Calculated properties

With PBEsol, we obtain for O2SnV (R-3m) an E_form of -1.69 eV atom⁻¹. With HSE06, we obtain for Al2CoNi2 (I4/mmm) (remark: doubtful: it includes the strain energy of another functional's geometry) an E_form of -0.44 eV atom⁻¹. With HSE06, we obtain for MgPd4Sn2Y (R-3m) (remark: doubtful: it includes the strain energy of another functional's geometry) an E_form of -0.93 eV atom⁻¹. With PBEsol, we obtain for Co2Ge6Ir3RhSr3 (F222) an E_form of -0.61 eV atom⁻¹. With LDA, we obtain for BaPt2Sb2 (C2/m) (remark: doubtful: it includes the strain energy of another functional's geometry) an E_form of -0.79 eV atom⁻¹. With vdW-DF2, we obtain for CuHfTe2Ti5 (Amm2) (remark: doubtful: it includes the strain energy of another functional's geometry) an E_form of -0.11 eV atom⁻¹. With r2SCAN+SOC, we obtain for Ca8Y (I4/mmm) (remark: doubtful: it includes the strain energy of another functional's geometry) an E_form of 0.05 eV atom⁻¹. Calculations on In5LiS4Se4 (P-42m) with LDA (remark: doubtful: it includes the strain energy of another functional's geometry) yield an E_form of -0.64 eV atom⁻¹.